SevenNet-0 (machine-learned potential) predicts that InAgTe$_{2}$O$_{8}$ (C2/m) (remark: without LO-TO splitting) has a highest Γ-point phonon frequency of 772 1/cm.
PET-MAD-S 1.6 (machine-learned potential) predicts that GaZnAgSe$_{3}$ (Cm) (remark: without LO-TO splitting) has a highest Γ-point phonon frequency of 258 1/cm.
PBE0 predicts that Rb2Ba2BiSb (P-4m2) (on the lattice of K2Ba2BiSb) (remark: without LO-TO splitting) has a highest Γ-point phonon frequency of 117 1/cm.
r²SCAN predicts that Ga$_{7}$N$_{2}$P$_{2}$As$_{3}$ (R3m) (remark: without LO-TO splitting) has a highest Γ-point phonon frequency of 596 1/cm.